PBEsol on HSE06 geometries predicts that a Hf vacancy defect in zircon-type hafnium(IV) silicate (charge -1, spin 1/2, about C1 symmetry, nucleus: Hf with 8 O at 2.09 to 2.28 Å, 4.23 Å from the atom with the most spin) (remark: this charge is never the stable one; the isotropic part lacks core polarization) has an isotropic ¹⁷⁷Hf hyperfine coupling a of -1.20 MHz and an axial ¹⁷⁷Hf hyperfine coupling b (A∥ = a + 2b) of 0.16 MHz.
PBE0-D3(BJ)//ωB97X-D3(BJ) predicts that the gas-phase dissociative ionization e⁻ + TiCl(OH)2 → TiCl(OH)⁺ + OH + 2 e⁻ (remark: not checked against measurements) has a thermochemical threshold energy at 0 K of 12.32 eV.
LAK on r²SCAN geometries gives an H atom (neighbours Ga at 1.59 Å (which has 3 O), In at 2.15 Å (5 O); nearest O at 2.57 and 2.73 Å) at an O vacancy holding one H (charge -1; as H on metal; the missing O was bonded to 2 In and 1 Ga; nearest metals Ga at 1.9 Å, In at 2.2 Å, In at 2.5 Å, In at 3.5 Å and In at 3.7 Å) in amorphous oxide with a metal composition of In:Ga:Zn = 3:1:1 (remark: such values missed their lab check, which had only other elements; a learned potential made the glass; it may ionize in a larger cell; metals trap two of the electrons, and in HSE06 such forms are almost never as stable as charge +1) a quadrupole coupling C_Q of ²H of 0.085 MHz and a field-gradient asymmetry η of 0.08.
DFT (PBEsol) predicts that the band of the antisymmetric N-H stretch of weakly hydrogen-bonded NH2 bonded to Ga (the lower in wavenumber of 2 such; 3 modes per cell) on (3 NH$_{2}$ + NH$_{3}$)/GaN(0001) with one adsorbate atop every surface Ga (1.0 nm² cell) (remark: not checked against measurements; the slab has an unscreened polarization field) has an infrared intensity (per cell, field normal to the surface) of 0.0 km/mol.
rev-vdW-DF2//r²SCAN+rVV10 predicts that BCl3 adsorbed on methylated amorphous SiO$_{2}$ with 2.8 × 10¹⁴ Si-CH$_{3}$/cm² and 1.4 × 10¹⁴ OH/cm² (SiOCH model) (1.45 nm² cell) (remark: not checked against measurements; one patch of a glass that a learned potential made; the slab may have a lower form) has a molecular adsorption energy (negative if bound) of -0.32 eV.
RPBE gives interstitial O at the asymmetric 61.9° grain boundary (1 -5 5)/(-7 -1 1) (Σ17) in fluorite CoSi2 (site ranked 70 of 77 from the most stable by a learned potential, 0.99 solute atoms per nm²) (remark: not checked against measurements; may depend on the cell's size) a segregation energy from its most stable site in bulk CoSi2 (negative if bound) of 0.56 eV.
one-shot HSE06 on r²SCAN+rVV10 orbitals and geometries predicts that a free-standing ZrO$_{2}$ slab (parent phase: monoclinic P21/c, orientation: ($\bar{1}$11), cation layers: 6) (bare, doped with 2 Al for Zr and 1 O vacancy per 44 Å² cell, dopants in the outermost cation layer) (remark: not checked against measurements) has a solution energy (taking up corundum and giving off monoclinic ZrO2) of 0.874 eV per Al.
HSE06 ΔSCF on r²SCAN+rVV10 geometries predicts that a Ga atom (bonded to 3 C, and to Si of the surface) of intact adsorbed GaMe3 on bare Si(100) slab with p(2×2) dimer buckling (coverage 0.85 per nm²) (remark: not checked against measurements; at best metastable, as a reacted form is lower) has a core-level Ga 2p3/2 binding-energy shift (relative to Ga bonded to 3 C in gaseous GaMe3) of -3.07 eV.